First-principles data

HgCsF (Pnma) by r2SCAN => E_form -1.78 eV per atom
Sn2Tl2S5 (R3) by r2SCAN => E_form -0.45 eV per atom
MnCr5As2 (P-4m2), spin-restricted by PBE => average volume per atom 11.9 Å3/atom
GaAgSe2 (P-4m2) by r2SCAN+rVV10 => ρ 5.70 g/cc, signed distance to the hull of all other phases (positive above) 35 meV atom⁻¹, cohesive energy of the solid 3.38 eV per atom; vs expt.: GaAgSe2 (I-42d): cohesive energy = 3.651 eV per atom (mass spectrometry); GaAgSe2 (chalcopyrite, I-42d): density = 5.84 g/cm³ (X-ray)